Au4AgBa2Sb3 (P-4m2) by DFT-HSE06 → heat of formation -0.63 eV atom⁻¹
TiPH (F-43m) by rVV10 → heat of formation -0.14 eV atom⁻¹